Calculated properties

Formula & Case & Functional & Remark & Result \\
\hline
TiO$_2$(001) (anatase, hydroxylated, terminal OH at 4.7 nm⁻²) & surface Ti atom (bonded to 5 O, and to O of the adsorbate; 1.6 Å below the adsorbate-free surface's top heavy atom) beside the adsorbed product of the step O-Ti(NMe2)3* + O3 → O-Ti(NMe2)2(NMeCH2-OOOH)* (earlier: Ti(NMe2)4 binds at O-H and loses NMe2 as HNMe2), coverage 0.78 per nm² & r2SCAN ΔSCF on r2SCAN+rVV10 geometries & its lab check passed, but had no case like this; the real surface's full reconstruction is left out; its calibration, in a metal, may not carry over; the product may have lower forms; less sure, as electrons probably drifted into a level that the hole pulls down; less sure for a transition metal in a compound & binding energy E$_b$ of the titanium 2p3/2 level with respect to the vacuum level of the surface without adsorbates (calibrated to one measured line) 463.35 eV \\
bare, unpassivated (100) TiN & surface Ti atom (bonded to 5 N, and to C of the adsorbate; 0.1 Å above the adsorbate-free surface's top heavy atom) beside the adsorbed product of the step GaMe3 → GaMe2* + Me*, coverage 0.86 per nm² & RPBE ΔSCF on r2SCAN+rVV10 geometries & its lab check passed, but had no case like this; the program warned about the relaxation's electronic state; its calibration, in a metal, may not carry over; the product may have lower forms & Ti 2p3/2 binding energy (referenced to the Fermi level, calibrated to one measured line) 455.06 eV \\